Simulation summary

| Compound | Space group | Functional | Calculated largest gap near E<sub>F</sub> [eV] | Calculated energy separation between the highest filled and lowest empty states [eV] |
|---|---|---|---|---|
| ScSb<sub>5</sub>Se<sub>3</sub>Te<sub>6</sub> | P1 | GW (G0W0 from PBEsol) | 0.711 | 0.711 |